Simulation summary

Task: estimate the r2SCAN on HSE06 geometries result for H at an interstitial site paired with Al on the Hf site in monoclinic hafnium oxide in P21/c, No. 14 (charge +1, spin 1/2, about C1 symmetry, nucleus: O with 1 Al at 1.99 Å and 3 Hf at 2.21 to 2.61 Å, 2.47 Å from the atom with the most spin) (remark: a lower, rearranged state exists).
Answer: quadrupole coupling eQVzz/h of ¹⁷O -2.30 MHz and net spin on the atom (in its Voronoi cell) 0.132 electrons